According to scalar-relativistic CCSD(T), the isolated neutral Co–W diatomic system (lowest-lying state found, measured from the free-atom dissociation limit) (remark: not checked against measurements; lacks spin-orbit coupling, which matters here; less sure, as one determinant describes the pair poorly) has a pair potential V(r) at r = 2 Å of -0.918 eV.
According to scalar-relativistic LDA, the isolated neutral Tc–Sn diatomic system (lowest-lying state found, measured from the free-atom dissociation limit) (remark: not checked against measurements) has a pair potential V(r) at r = 0.8 Å of 592.7 eV, a pair potential V(r) at r = 0.9 Å of 365.2 eV, a pair potential V(r) at r = 1 Å of 234.2 eV, a pair potential V(r) at r = 1.1 Å of 152.8 eV, a pair potential V(r) at r = 1.2 Å of 99.79 eV and a pair potential V(r) at r = 1.3 Å of 64.91 eV.
At the scalar-relativistic MP2 level, the isolated neutral Li–I diatomic system (lowest-lying state found, measured from the free-atom dissociation limit) (remark: not checked against measurements; less sure, as one determinant describes the pair poorly) shows a pair potential V(r) at r = 0.125 Å of 7309.7 eV.
At the scalar-relativistic ωB97M-V level, the isolated neutral Ar–Fe diatomic system (lowest-lying state found, measured from the free-atom dissociation limit) (remark: not checked against measurements) shows a pair potential V(r) at r = 1.1 Å of 46.22 eV, a pair potential V(r) at r = 1.2 Å of 31.08 eV, a pair potential V(r) at r = 1.3 Å of 20.97 eV, a pair potential V(r) at r = 1.4 Å of 14.19 eV, a pair potential V(r) at r = 1.5 Å of 9.705 eV and a pair potential V(r) at r = 1.6 Å of 6.737 eV.
At the scalar-relativistic Hartree-Fock level, the isolated neutral Ar–Ge diatomic system (lowest-lying state found, measured from the free-atom dissociation limit) (remark: not checked against measurements) shows a pair potential V(r) at r = 1.1 Å of 70.41 eV, a pair potential V(r) at r = 1.2 Å of 47.82 eV, a pair potential V(r) at r = 1.3 Å of 32.41 eV, a pair potential V(r) at r = 1.4 Å of 22.02 eV, a pair potential V(r) at r = 1.5 Å of 15.05 eV and a pair potential V(r) at r = 1.6 Å of 10.39 eV.
According to scalar-relativistic LDA, the isolated neutral Rb–Pb diatomic system (lowest-lying state found, measured from the free-atom dissociation limit) (remark: not checked against measurements) has a pair potential V(r) at r = 0.8 Å of 698.1 eV, a pair potential V(r) at r = 0.9 Å of 432.6 eV and a pair potential V(r) at r = 1 Å of 275.1 eV.
According to scalar-relativistic ωB97M-V, the isolated neutral Ti–La diatomic system (lowest-lying state found, measured from the free-atom dissociation limit) (remark: not checked against measurements) has a pair potential V(r) at r = 0.3 Å of 7830.8 eV, a pair potential V(r) at r = 0.35 Å of 5289.1 eV, a pair potential V(r) at r = 0.4 Å of 3731.8 eV, a pair potential V(r) at r = 0.45 Å of 2706.0 eV, a pair potential V(r) at r = 0.5 Å of 1962.0 eV and a pair potential V(r) at r = 0.6 Å of 1062.3 eV.
At the scalar-relativistic PBE0 level, the isolated neutral Sc–Sr diatomic system (lowest-lying state found, measured from the free-atom dissociation limit) (remark: not checked against measurements) shows a pair potential V(r) at r = 0.25 Å of 8535.2 eV, a pair potential V(r) at r = 0.3 Å of 5611.8 eV, a pair potential V(r) at r = 0.35 Å of 3912.3 eV, a pair potential V(r) at r = 0.4 Å of 2700.4 eV, a pair potential V(r) at r = 0.45 Å of 1911.6 eV and a pair potential V(r) at r = 0.5 Å of 1399.6 eV.
At the scalar-relativistic LDA level, the isolated neutral Si–Br diatomic system (lowest-lying state found, measured from the free-atom dissociation limit) (remark: not checked against measurements) shows a pair potential V(r) at r = 0.5 Å of 999.0 eV, a pair potential V(r) at r = 0.6 Å of 565.7 eV, a pair potential V(r) at r = 0.7 Å of 330.1 eV, a pair potential V(r) at r = 0.8 Å of 205.2 eV, a pair potential V(r) at r = 0.9 Å of 134.0 eV and a pair potential V(r) at r = 1 Å of 89.76 eV.
At the scalar-relativistic CCSD(T) level, an isolated pair of neutral Xe and Lu atoms (lowest electronic state found, relative to the separate atoms) (remark: not checked against measurements) shows a pair potential V(r) at r = 0.4 Å of 8311.9 eV, a pair potential V(r) at r = 0.8 Å of 750.6 eV, a pair potential V(r) at r = 0.9 Å of 468.2 eV, a pair potential V(r) at r = 1 Å of 305.1 eV, a pair potential V(r) at r = 1.1 Å of 204.1 eV and a pair potential V(r) at r = 1.2 Å of 138.4 eV.
At the scalar-relativistic PBE0 level, the isolated neutral H–Cr diatomic system (lowest-lying state found, measured from the free-atom dissociation limit) (remark: not checked against measurements) shows a pair potential V(r) at r = 0.25 Å of 387.4 eV, a pair potential V(r) at r = 0.3 Å of 260.7 eV, a pair potential V(r) at r = 0.35 Å of 179.4 eV, a pair potential V(r) at r = 0.4 Å of 126.0 eV, a pair potential V(r) at r = 0.45 Å of 90.23 eV and a pair potential V(r) at r = 0.5 Å of 65.90 eV.
At the scalar-relativistic Hartree-Fock level, an isolated pair of neutral Ne and Hg atoms (lowest electronic state found, relative to the separate atoms) (remark: not checked against measurements) shows a pair potential V(r) at r = 0.25 Å of 7695.6 eV, a pair potential V(r) at r = 0.3 Å of 4937.0 eV, a pair potential V(r) at r = 0.35 Å of 3326.2 eV, a pair potential V(r) at r = 0.4 Å of 2332.4 eV, a pair potential V(r) at r = 0.45 Å of 1677.8 eV and a pair potential V(r) at r = 0.5 Å of 1226.4 eV.
According to scalar-relativistic r2SCAN, an isolated pair of neutral Co and Hg atoms (lowest electronic state found, relative to the separate atoms) (remark: not checked against measurements) has a pair potential V(r) at r = 0.8 Å of 453.3 eV and a pair potential V(r) at r = 0.9 Å of 276.3 eV.
At the scalar-relativistic MP2 level, an isolated pair of neutral As and Se atoms (lowest electronic state found, relative to the separate atoms) (remark: not checked against measurements) shows a pair potential V(r) at r = 0.7 Å of 567.2 eV, a pair potential V(r) at r = 0.8 Å of 324.8 eV, a pair potential V(r) at r = 0.9 Å of 196.3 eV, a pair potential V(r) at r = 1 Å of 123.6 eV, a pair potential V(r) at r = 1.1 Å of 79.44 eV and a pair potential V(r) at r = 1.2 Å of 50.93 eV.
According to scalar-relativistic LDA, the isolated neutral Ne–Se diatomic system (lowest-lying state found, measured from the free-atom dissociation limit) (remark: not checked against measurements) has a pair potential V(r) at r = 0.15 Å of 11253.3 eV, a pair potential V(r) at r = 0.2 Å of 6518.4 eV, a pair potential V(r) at r = 0.25 Å of 4156.5 eV, a pair potential V(r) at r = 0.3 Å of 2729.2 eV, a pair potential V(r) at r = 0.35 Å of 1851.3 eV and a pair potential V(r) at r = 0.4 Å of 1295.1 eV.
According to scalar-relativistic LDA, the isolated neutral Fe–Sn diatomic system (lowest-lying state found, measured from the free-atom dissociation limit) (remark: not checked against measurements) has a pair potential V(r) at r = 0.3 Å of 8211.3 eV, a pair potential V(r) at r = 0.35 Å of 5533.7 eV, a pair potential V(r) at r = 0.4 Å of 3860.1 eV, a pair potential V(r) at r = 0.45 Å of 2786.5 eV, a pair potential V(r) at r = 0.5 Å of 2027.9 eV and a pair potential V(r) at r = 0.6 Å of 1073.9 eV.